Calculated properties

Crystal; Space group; Case; Theory; Remark; Result
zincite (zinc oxide); -; substitutional P impurity at the O site, charge 0, spin 1/2, about C1 symmetry, nucleus: O with 4 Zn at 1.97 to 1.99 Å, 3.29 Å from the atom with the most spin; HSE06; -; "principal ¹⁷O hyperfine value (smallest in size) -8.48 MHz; principal ¹⁷O hyperfine value (middle in size) -8.68 MHz; principal ¹⁷O hyperfine value (largest in size) -27.6 MHz; core-polarization part of the isotropic ¹⁷O hyperfine coupling 5.23 MHz"
SnF4(001) facet; -; reaction Sn* + F* + HCl(g) → SnCl* + HF(g) at a top Sn atom (originally bonded to 6 F), 1.65 nm² cell; HSE06-D3(BJ)//r2SCAN+rVV10; not checked against measurements; reaction energy of the ligand's uptake -0.43 eV
zinc-blende Ge0.5Si0.5; -; substitutional Ni impurity at the Si site; r2SCAN with HSE06 band edges; "less sure for a partly filled d or f shell; this method missed its lab check"; "transition level above valence band (0/-1) 0.57 eV; transition level below conduction band (0/-1) 0.52 eV"
one Co atom on a free-standing trigonal-prismatic (1H) WSe2 monolayer missing one Se atom from its upper face; -; at the transition state for passing through; r2SCAN+rVV10; -; "height above the sheet's mid-plane -1.80 Å; Bader charge of Co 0.26 e; Hirshfeld moment of Co 1.15 μB; net spin moment 1 μB; shortest Co-Se distance 2.15 Å; shortest Co-W distance 2.21 Å"
TiN (titanium nitride); Fm-3m, No. 225; (110)-oriented surface, 16.5 Å slab, relaxed in the 1×1 cell, cut between atomic planes 1.50 Å apart, with Ti and N outermost on both sides, for the Ti atom 0.14 Å below the outermost atom; r2SCAN; r2SCAN probably overstates the clean faces' magnetism; "outward displacement from the bulk site -0.18 Å; lateral displacement from the bulk site 0.00 Å; Bader charge 1.61 e; shortest Ti-N distance 1.98 Å"
SiHCl* on the Si-terminated RhSi(011) surface (MnP structure type, axes b < a < c); -; -; rev-vdW-DF2; -; "shortest bond from adsorbate Si to surface Rh 2.33 Å; Si-H bond length within the adsorbate 1.50 Å; Si-Cl bond length within the adsorbate 2.10 Å"
splitting of adsorbed SiBr3CH3 into adsorbed SiBr2CH3 and one bromine adatom on the silicon-terminated (210) face of TiSi (axis lengths b < c < a); -; -; r2SCAN+rVV10//rev-vdW-DF2; not checked against measurements; reaction energy (each species adsorbed separately) -1.56 eV
gas-phase reaction SiClF3 → SiF3 + Cl; -; -; ωB97M-V//PBE0-D3(BJ); -; reaction enthalpy at 298 K 497.4 kJ/mol